{"formula": "Ba₂O(SO₄)", "sg": "I4/mcm", "xc": "DFT-r2SCAN", "net magnetization [Bohr magnetons per atom]": 0.00}
{"formula": "Ba2O(OH)2", "sg": "R-3m", "xc": "DFT-r2SCAN", "calculated band gap [eV]": 3.71}
{"formula": "NbCo₂B₄", "sg": "Immm", "xc": "DFT-r2SCAN", "density ρ [g/cm³]": 7.19, "energy above the convex hull of competing phases [meV atom⁻¹]": 10, "cohesive energy E_c [eV/atom]": 6.29, "Fermi-level density of states [per eV per atom]": 0.24}
{"formula": "YHf₃N₄", "sg": "R3̄m", "xc": "DFT-r2SCAN", "density ρ [g/cm³]": 11.57, "cohesive energy E_c [eV/atom]": 7.22, "Fermi-level density of states [per eV per atom]": 0.27}
{"formula": "Mg3V2O8", "sg": "Cmce", "xc": "DFT-HSE06", "calculated smallest valence-to-conduction band separation at the same k-point [eV]": 5.00, "experiment": "optical gap 3.85 eV (fundamental absorption boundary, optical absorption)"}
{"formula": "Li₃BiO₄", "sg": "P2/c", "xc": "G0W0 with the Bethe-Salpeter equation (from r²SCAN)", "remark": "estimated for the indirect exciton, with the direct one at 3.34 eV", "calculated optical gap E_opt from G_0W_0 plus the Bethe-Salpeter equation [eV]": 3.20}
{"formula": "chalcopyrite-ordered Ga₂SbAs", "xc": "DFT-r2SCAN", "rigidity modulus [GPa]": 40, "modulus of elasticity [GPa]": 100}
{"formula": "AuGaSe₂", "sg": "I4̄2d", "xc": "r²SCAN+rVV10", "net magnetization [Bohr magnetons per atom]": 0.00}
{"formula": "(112) HfZn₂Sn surface", "sg": "P4/mmm", "xc": "DFT-r2SCAN", "work function Φ [eV]": 4.12}
{"formula": "MnSnF₆", "sg": "R3̄", "xc": "r²SCAN+U", "calculated band gap [eV]": 3.01}
{"formula": "Li₄InF₇", "sg": "F4̄3m", "xc": "DFT-r2SCAN", "bulk modulus K [GPa]": 59}
{"formula": "K2Te", "sg": "Fm-3m", "xc": "diffusion Monte Carlo on cohesion (with LDA's fixed nodes)", "E_coh (DMC) [eV/atom]": 2.68, "experiment": "cohesive energy 2.52 eV per atom (heats of formation)"}
{"formula": "Zr₂Nb", "sg": "P4/nmm", "xc": "DFT-r2SCAN", "rigidity modulus [GPa]": 26, "modulus of elasticity [GPa]": 73}
{"formula": "InGaAsP", "sg": "R3m", "xc": "DFT-HSE06", "calculated band gap [eV]": 1.12}
{"formula": "(101̄4) SrZn(CO₃)₂ surface", "sg": "R3̄", "xc": "DFT-r2SCAN", "E_surf [J m⁻²]": 0.43}
{"formula": "(111) NbSi surface", "sg": "Cmcm", "xc": "DFT-r2SCAN", "E_surf [J m⁻²]": 1.40}